Computed values

compound & symmetry & case & method & remark & result & experimental value \\
\hline
CdTiVO$_4$ & Cm, #8 & - & r2SCAN meta-GGA & - & mean density of states in a window of roughly ±0.2 eV centred on E$_F$ 0.256 states/eV per atom; spin polarisation in the vicinity of the Fermi level 83.43 %; largest atomic spin magnetic moment 2.283 μB & - \\
LiTaOsSn & F-43m & - & r2SCANh & - & V/N 15.7 Å^3/atom & - \\
Pb2Zn2SSe3 & R3m & - & HSE06 hybrid DFT & - & theoretical minimum direct band gap 1.730 eV & - \\
ZrO2 & Pca21 & +3% biaxial strain in the (010) plane, other dimensions held & rigid-ion Morse (force field) & doubtful & strain-induced change in total energy 2.438 meV atom⁻¹; half-trace of the in-plane stress tensor (compression negative) -11.66 GPa & - \\
Pb$_4$SrTe$_5$ & R$\bar{3}$m, #166 & -1.6% (0001) biaxial strain & r2SCAN meta-GGA & - & lattice constant a 4.575 Å; c 57.93 Å; mass density 7.373 g/cm^3; avg. NN distance r$_{NN}$ 3.266 Å; minimum distance from Sr to its nearest neighbors 3.318 Å; longest Sr bond length in the first coordination shell 3.318 Å & - \\
Sr$_2$Ti$_2$SnO$_8$ & C2/m, #12 & - & r2SCAN+rVV10 & doubtful & orientationally averaged effective hole mass (harmonic average) 1.806 m₀ & - \\
Ta$_4$Fe$_3$ & P6/mmm, #191 & - & PBEsol+SOC & - & theoretical electronic band gap 0.00 eV & - \\
Mg$_6$TiO$_8$ & Fm$\bar{3}$m, #225 & - & HSE06 hybrid DFT & - & V/N 9.9 Å^3/atom & - \\
Cd$_2$Ge$_3$O$_8$ & C2/m, #12 & - & DFT (PBEsol) & doubtful & orientationally averaged effective hole mass (harmonic average) 1.848 m₀ & - \\
zinc telluride & P6$_3$mc, #186 & initially P63mc, polymorph 2 & r2SCAN meta-GGA & - & mass density 5.612 g/cm^3; avg. NN distance r$_{NN}$ 2.644 Å; lattice constant a 4.315 Å; c 14.16 Å; min. NN distance for Zn 2.642 Å & ZnTe (F-43m): density 5.636 g/cm³ (300 K) \\
MgRuIn & Amm2, #38 & -1.2% (001) biaxial strain & r2SCAN meta-GGA & - & V/N 16.8 Å^3/atom & - \\
tungsten(VI) sulfide & P$\bar{1}$, #2 & - & DFT-LDA & - & mean density of states in a window of roughly ±0.4 eV centred on E$_F$ 0.288 states/eV per atom & - \\
RbMg4Sb3 & P4/mmm & - & DFT (PBEsol) & - & V/N 30.4 Å^3/atom & - \\
CuAu-ordered copper thiogallate & P$\bar{4}$m2, #115 & - & HSE06 hybrid DFT & - & theoretical electronic band gap 1.78 eV & CuGaS2 (phase not stated): band gap 2.5 eV (single crystal, approximate) \\
GaSe$_2$ & P1, #1 & +0.8% axial strain in the [100] direction & SCAN & - & CBM effective mass 0.24 m₀ & - \\
germanous oxide & P4/nmm, #129 & - & r2SCAN meta-GGA & - & median energy of optical excitations 5.553 eV & - \\
alpha-N & Pa-3 & - & HSE06+D3(BJ) & - & CBM effective mass 1.55 m₀ & - \\
AgHgPS$_2$O$_2$ & C2, #5 & - & SG4 & - & V/N 19.7 Å^3/atom & - \\
double perovskite Cs$_2$CuBiCl$_6$ & Fm$\bar{3}$m, #225 & - & WC & - & theoretical electronic band gap 0.83 eV & - \\
CaMg5Se6 & C2/m & +0.8% biaxial strain in the (100) plane & WC & - & CBM effective mass 0.34 m₀ & - \\
NaCuMnSe$_2$ & Cm, #8 & +1.6% (001) biaxial strain & MACE-MPA-0 (machine-learned potential) & - & strain-induced change in total energy 2.658 meV atom⁻¹; half-trace of the in-plane stress tensor (compression negative) 1.214 GPa & - \\
URuGa$_5$ & P4/mmm, #123 & - & HSE06 hybrid DFT & not the ground state & net magnetization 0.31 Bohr magnetons per atom & - \\
cadmium monosulfide & R3m, #160 & +3% uniaxial deformation along [1$\bar{1}$00], cell otherwise fixed & DFT (PBEsol) & - & orientationally averaged effective hole mass (harmonic average) 0.311 m₀; strain-induced change in total energy 5.171 meV atom⁻¹; uniaxial stress (tension positive) 2.519 GPa & unstrained CdS (wurtzite, zincblende): hole mass 0.8 m_e (300 K) \\
SiSb$_4$Te$_7$ & P$\bar{3}$m1, #164 & - & r2SCAN+rVV10 & - & lattice constant a 4.251 Å; c 24.09 Å; mass density 6.202 g/cm^3; avg. NN distance r$_{NN}$ 2.993 Å; minimum distance from Te to its nearest neighbors 2.926 Å; longest Te bond length in the first coordination shell 3.183 Å & - \\